Simulation summary

## hafnium titanium selenide Hf$_3$TiSe$_8$ (space group Pmm2)
MACE-MPA-0 (machine-learned potential) results
formation energy: -1.18 eV per atom

## strontium zirconium tin oxide Sr$_2$ZrSnO$_6$ (space group I4/m)
revTPSS results
remark: doubtful: it includes the strain energy of another functional's geometry
energy relative to the Pmm2 structure: -41.37 meV/atom